{"formula": "amorphous HfO2 bearing 6.7 OH groups per square nanometer", "case": "C atom (bonded to 3 H and C; one of 3 alike) of intact adsorbed tBuNH2, adsorption density 0.84 nm⁻²", "xc": "PBEsol ΔSCF on r²SCAN+rVV10 geometries", "remark": "its lab check passed, but had no case like this; one small patch, and a learned potential made the glass", "binding energy E_b of the carbon 1s level with respect to the vacuum level of the surface without adsorbates (calibrated to one measured line) [eV]": 289.46}
{"formula": "beta-Si3N4 (10-10) (clean surface)", "case": "C atom (bonded to 2 O and C, and to Si of the surface) of intact adsorbed acetic acid, adsorption density 0.76 nm⁻²", "xc": "HSE06 ΔSCF on r²SCAN+rVV10 geometries", "remark": "its lab check passed, but had no case like this; at best metastable, as a reacted form is lower; a bond of the surface opens", "binding energy E_b of the carbon 1s level with respect to the vacuum level of the surface without adsorbates (calibrated to one measured line) [eV]": 292.65}